Computed values

compound  symmetry  system  theory  density of states within about 0.4 eV of the Fermi energy [states/eV per atom]  spin polarization ratio near the Fermi energy [%]  M_tot per cell [μB]  highest spin moment of any atom [μB]
A15 Mo3Si  Pm-3n  gadolinium-for-molybdenum substitution (GdMo), substituted fraction x = 1/24  GGA-PBEsol  0.491  -1.86  6.826  6.814